Computed values

With harmonic transition-state theory on rev-vdW-DF2, we obtain for the decomposition of surface-bound CH3N(C)CH2C(CH3)O to surface-bound CH3N(C)CH2C(CH2)O and hydrogen adatom on Ni(111) (remark: this method missed its lab check on barriers) a log10 of the forward rate constant in s⁻¹ (200 °C) of 8.9, a log10 of the forward rate constant in s⁻¹ (300 °C) of 9.6, a log10 of the forward rate constant in s⁻¹ (400 °C) of 10.1 and a log10 of the backward rate constant in s⁻¹ (300 °C, per site at unit coverages) of 5.2.

With PBEsol + harmonic transition-state theory on rescaled r2SCAN geometries and vibrations, we obtain for Ar migration by the interstitial mechanism in TiSi2 [Fddd] (at rest Ar takes a site of Si and pushes that atom out, with a the shortest axis and c the longest, in the fastest direction, along [001], under 1 bar of Ar, as if the solution stayed dilute and no compound formed) (remark: not checked against measurements; the small cell strains the interstitial, raising its energy; the small cell strains the saddle, raising its energy; one saddle of the network is mostly a move of host atoms, with an assumed prefactor; an unconverged hop may be higher; a lower path may have been missed) a log10 of the permeability in atoms/(m s) (100 °C) of -112.6, a log10 of the permeability in atoms/(m s) (400 °C) of -55.9 and a log10 of the permeability in atoms/(m s) (800 °C) of -29.6.

With LAK ΔSCF on r2SCAN geometries, we obtain for an In atom (neighbours O at 2.16, 2.16, 2.19, 2.24, 2.32 and 2.50 Å; nearest metal Zn at 2.99 Å) in amorphous In-Ga-Zn oxide (In:Ga:Zn = 1:2:1) (defect-free, quenched sample 7) (remark: not checked against measurements; a learned potential made the glass) a core-level In 3d binding-energy shift (relative to its element's mean in the defect-free film) of 0.63 eV.

With r²SCAN, we obtain for a Zn atom (neighbours O at 1.94, 1.95 and 2.00 Å; nearest metal Zn at 2.51 Å; 2.19 Å from the defect) at an O vacancy holding one H (charge 0; as H on metal; the missing O was bonded to 5 Zn; nearest metals Zn at 2.0 Å, Zn at 2.2 Å, Zn at 2.2 Å, Zn at 2.4 Å and Zn at 2.5 Å) in amorphous gallium zinc oxide with an atomic Ga:Zn ratio of 1:5 (remark: not checked against measurements; a learned potential made the glass; it may ionize in a larger cell; the isotropic part lacks core polarization; this form is never the stable one in HSE06) an isotropic ⁶⁷Zn hyperfine coupling of 216 MHz, a principal ⁶⁷Zn hyperfine value (smallest in size) of 205 MHz, a principal ⁶⁷Zn hyperfine value (middle in size) of 210 MHz and a principal ⁶⁷Zn hyperfine value (largest in size) of 233 MHz.

With HSE, we obtain for a Co dopant on a Ga site in zinc-blende GaAs (charge -1, spin 3/2, about Td symmetry, nucleus: Ga with 4 As at 2.45 to 2.46 Å, 6.92 Å from the atom with the most spin, mean of 12 alike) (remark: the isotropic part lacks core polarization) an isotropic ⁶⁹Ga hyperfine coupling a of 0.98 MHz and an axial ⁶⁹Ga hyperfine coupling b (A∥ = a + 2b) of 0.07 MHz.

Calculations on the recoil ejection of TiO3 from the surface of initially bare TiN(100), then modified (N replaced by O: 8.4 per nm²) (kick along the outward normal to the group TiO3 as a whole with ligands that it shared with its neighbours, which has 2 Ti-N and 12 O-Ti bonds to the surface and whose Ti lies 0.36 Å below the highest atom, 0.71 nm² cell at 0 K) with r²SCAN yield a mean Bader charge of the Ti bonded to it (before the kick) of 1.67 e.

With rev-vdW-DF2 on r2SCAN+rVV10 geometries, we obtain for the reaction B-C + CH3OH → B-OCH3 + H-C of one molecule with one B-C bond in SiBCN (amorphous, 8 at% H, model formula Si28B24N54C8H10) (at one 1.6 Å bond taken as typical, where the attacked boron bonds to 2 N and 1 C and the departing carbon to 2 B and 2 Si, making angles of 92°, 118° and 121° with the bond) (remark: the same calculation in r2SCAN+rVV10 missed its lab check on reaction energies; the glass is a bond-switching model; this glass's gap and easiest reactions may be those of defects) a reaction energy (from the free gas and the empty glass, negative if favourable) of 1.58 eV.

Calculations on AlH(CH3) adsorbed on an Al/Ni-terminated NiAl(110) slab already carrying 1.2 iPr-amd per nm² (1.64 nm² cell, iPr-amd: N,N'-diisopropylacetamidinate) with RPBE//rev-vdW-DF2 (remark: the same calculation in rev-vdW-DF2 missed its lab check on clean surfaces; the clean surface's cell may differ in width) yield a change in adsorption energy from the clean surface (positive if weaker) of 0.16 eV.

With r2SCAN on r2SCAN+rVV10 geometries, we obtain for P-doped γ-InSe (space group R3m), 6.25% P on the Se sublattice, 1.1×10²¹ cm⁻³ (bulk, supercell with neutral dopants, site next to 3 In in the lower (−z) half-layer, fixed undoped r2SCAN+rVV10 lattice, Wyckoff site symmetry 3m, spin-orbit coupling omitted) (remark: not checked against measurements; another form is close in energy, and other methods may prefer it) a Fermi level below the valence band edge of 0.340 eV and a Fermi level below the conduction band edge of 1.032 eV.

With B3LYP-D4/C-PCM, we obtain for the breaking of the boron–oxygen bond of B(OH)2–OSi(OH)3, a molecular model of borosilicate glass, by H3PO4 together with the H3O⁺ ion in water (extra explicit H2O: 3, etchant: 1 mol/L, preassociated, mechanism: associative) (remark: this method missed its lab check) a Gibbs energy rise at 25 °C (between the two points that set ωB97M-V's barrier) of 42.3 kJ/mol.

Calculations on a C atom (in C2H6N; bonded to 3 H and N; one of 2 alike) of the adsorbed product of the step Hf(NMe2)4 → Hf(NMe2)3* + NMe2* on bare Ge(100), with buckled dimers (p(2×2)) (coverage 0.78 per nm²) with r2SCAN ΔSCF on r2SCAN+rVV10 geometries (remark: not checked against measurements; the product may have lower forms) yield a core-level C 1s binding-energy shift (relative to C bonded to 3 H and N in gaseous Hf(NMe2)4, a mean over 8 such atoms) of -0.89 eV, an initial-state part of the C 1s shift (relative to C bonded to 3 H and N in gaseous Hf(NMe2)4, a mean over 8 such atoms) of 0.81 eV and a final-state (screening) part of the C 1s shift (relative to C bonded to 3 H and N in gaseous Hf(NMe2)4, a mean over 8 such atoms) of -1.70 eV.

Calculations on a C atom (in C3H9Si; bonded to 3 H and Si; one of 3 alike) of reacted SiMe3Cl (split into C3H10OSi (with OH from the slab, with no bond to the surface) and Cl (on Ga)) on (3OH + H2O)/GaN(0001) with one adsorbate on each top-layer Ga (θ = 0.95 nm⁻²) with r2SCAN+rVV10 (remark: the slab has an unscreened polarization field; the surface is metastable, as it has a lower form; other products may be lower) yield a bond length C-H of 1.09 Å, a bond length C-Si of 1.86 Å and a height above the adsorbate-free surface's top heavy atom of 3.5 Å.

With HSE, we obtain for interstitial O near the interface of monoclinic HfO2(001) on amorphous SiO2 (2.2 Å into the monoclinic HfO2 from interface 1, bonded to 2 Hf + 1 O at charge +2, bonded to 2 Hf + 1 Si at charge -2) (remark: one site in one model; not converged with the cell's size; its depth differs with its charge; this method missed its lab check; includes rebonding) a vertical level above valence band of monoclinic HfO2 (charge +2 to +1) of 3.29 eV, a relaxation energy after the vertical transition (charge +2 to +1) of 2.14 eV and a mass-weighted displacement ΔQ between the charge states (+2/+1) of 5.0 amu^½ Å.

With binary-encounter-Bethe (BEB) theory on G0W0 levels//ωB97X-D3(BJ), we obtain for gaseous Hf(SiCl3)(NMe2)3 (name: tris(dimethylamido)(trichlorosilyl)hafnium) (remark: not checked against measurements) a total electron-impact ionization cross section at 70 eV of 44.4 Å², a total electron-impact ionization cross section at 100 eV of 42.7 Å², a total electron-impact ionization cross section at 200 eV of 33.3 Å², a total electron-impact ionization cross section at 500 eV of 19.2 Å² and a total electron-impact ionization cross section at 1000 eV of 11.6 Å².

Calculations on the reaction Zn-O-H* + SiH(NMe2)3 → Zn-O-SiH(NMe2)2* + HNMe2 (next cycle's ligand exchange; following O-H* + ZnMe2 → O-ZnMe* + CH4 and then O-ZnMe* + H2O → O-Zn(OH)* + CH4; the grafted Zn is bonded to one O and one OH of the surface) on α-cristobalite SiO2(101) at a hydroxyl coverage of 4.9 nm⁻² (one OH per silanol Si) (A_cell = 1.63 nm²) with RPBE//r2SCAN+rVV10 (remark: not checked against measurements; the by-product is still bonded; the reference surface relaxed to a lower form) yield a reaction energy (from the separated reactants to the adsorbed products, before desorption) of 0.43 eV and a desorption energy of the gaseous product of -1.00 eV.

Calculations on an N atom (bonded to 3 Si at 1.76 to 1.78 Å; 2.4 Å from the defect's centre; 0.2 Å into the Si from the interface) at an O vacancy (charge 0; 0.5 Å into the amorphous Si2N2O from the interface) in a stack of Si(001)–Si2N2O interface with HSE (remark: one small model of the interface) yield an intrinsic-atomic-orbital (IAO) charge of N (ground state) of -1.05 e.

With r2SCAN+rVV10, we obtain for the band of the Al-O stretch of OH bonded to Al, Ga and In (mixed with the Ga-O stretch of O bonded to Al, Ga and In; 2 modes per cell) at the reacting site after the step O-H* + O-AlMe2* → (O)2AlMe* + CH4 (earlier: AlMe3 monomer binds at O-H and loses Me as CH4) on amorphous InGaZnO4 with 6.9 OH per nm² (1.2 nm² cell) (remark: such values missed their lab check in r2SCAN+rVV10; one small patch, and a learned potential made the glass; noisy force constants; the product may have lower forms) a harmonic wavenumber of the band's lowest mode of 591 cm-1 and a harmonic wavenumber of the band's highest mode of 605 cm-1.

With ωB97M-V/SMD//B3LYP-D4, we obtain for the aqueous cleavage of the Si-O bond of Si(OSiH3)F2-OSiH3 (a cluster model of SiO2) by OH⁻ (1 further explicit water, etchant at 1 mol/L, associative path) (remark: this method missed its lab check; with so few waters the barrier may be far off) a Gibbs energy barrier at 25 °C (largest rise from the reactants or any minimum reached first) of 65.0 kJ/mol and a log10 of the Eyring rate per bond in s⁻¹ (25 °C, 1 mol/L of etchant) of 1.4.

With HISS, we obtain for a regular Si-Si bond with added S near the interface of Si4O5N2 on Si(001) (1.0 Å into the Si from interface 1) (remark: one site in one model; not checked against measurements) a binding energy (positive if bound) relative to a free S atom (charge 0 before and after) of 3.57 eV, a binding energy (positive if bound) relative to a free S atom (Fermi level at the VBM of Si) of 3.57 eV, a binding energy (positive if bound) relative to a free S atom (Fermi level at mid-gap of Si) of 3.57 eV and a binding energy (positive if bound) relative to a free S atom (Fermi level at the CBM of Si) of 3.57 eV.

With HSE, we obtain for the Ge-Ca pair (Ge_Ga–Ca_Ga) in monoclinic Ga2O3 (charge +1, spin 1/2, on the Ga site with 4 O at a mean 1.84 Å and the Ga site with 6 O at a mean 2.00 Å, about C1 symmetry, nucleus: O with 2 Ga at 1.91 to 2.07 Å and 1 Ca at 2.31 Å, with the most spin) a net p spin on the atom (in its PAW sphere) of 0.680 electrons.

Calculations on the etch step CF4(g) → CF3 (on 1 Si) + F (on 1 Si), with the surface's Si-Si parted (CF4 breaking its C-F bond) on clean Si(111)-(2×2) adatom–rest-atom surface (1.54 nm² slab cell) with RPBE//r2SCAN+rVV10 (remark: not checked against measurements; a spin crossing wasn't calculated) yield an activation barrier (from the adsorbed state) of 1.56 eV, a transition-state energy (relative to the separated reactants) of 1.69 eV, a reverse barrier of 3.10 eV and an overall barrier (largest rise from any state to a later one) of 1.69 eV.

Calculations on rutile TiO2 with 3 P for Ti and 1 Li for Ti in 16 formula units (lowest arrangement found, stress-free, space group P1, the ideal rutile cell's axes a ≤ b, single domain at 0 K and fixed strain) with r2SCAN+rVV10 with PBEsol's Born charges and ε∞ (remark: this method missed its lab check; the rutile cell can't hold a distortion that may lower it; the cell is polar, so this may be a frozen ferroelectric's response; undoped rutile TiO2 comes out much too soft) yield a permittivity between fields of ±1 MV/cm (along c) of 50.5, a polarization induced by 1 MV/cm (along c, in the stiffer sense) of 4.36 μC/cm², an energy density stored at 1 MV/cm (along c, in the stiffer sense) of 2.17 J/cm³, a polarization induced by 1 MV/cm (along c, in the softer sense) of 4.41 μC/cm² and an energy density stored at 1 MV/cm (along c, in the softer sense) of 2.21 J/cm³.

Calculations on the recoil ejection of O from the surface of initially bare Ru(10-10), then modified (added O: 13.1 per nm²) (kick along the outward normal to the O atom, which has 2 O-Ru bonds to the surface and is outermost, 0.92 nm² cell at 0 K) with RPBE on r2SCAN geometries (remark: the same calculation in r2SCAN missed its lab check on differences between elements' cohesive energies) yield a frozen-atom removal energy (to take neutral O far away with every atom frozen) of 4.55 eV.

Calculations on a near-interface Si vacancy at nitrided SiO2 on the polar faces of 4H-SiC (3.8 Å into the 4H-SiC from interface 2, the C face, (000-1), of 4H-SiC against nitrided SiO2, at a site bonded to 4 C) with HISS (remark: one site in one model; the same calculation in HSE06 missed its lab check) yield an effective correlation energy U (charge -2) of 0.45 eV and an effective correlation energy U (charge -3) of 0.64 eV.